First-principles data

At the r²SCAN level, LaB<sub>12</sub>(001) surface in Fm-3m (film thickness 11.4 Å) shows a density of states within about 0.2 eV of the Fermi level of 0.207 states/eV per atom.

According to GGA-PBEsol, a substitutional Pb impurity at the Ga site (Pb<sub>Ga</sub>) in ZnGaInO<sub>4</sub> in R3m (substitution level 1/4) (remark: doubtful) has a net spin moment of the cell of 0.113 μB and a largest spin moment on one atom of 0.025 μB.